Calculated properties

optB88-vdW gives CuAgZnSiSTe3 in P1 an alloy formation enthalpy from the Cm parent compounds Cu₂ZnSiSTe₃ and Ag₂ZnSiSTe₃ of 3.986 meV/atom.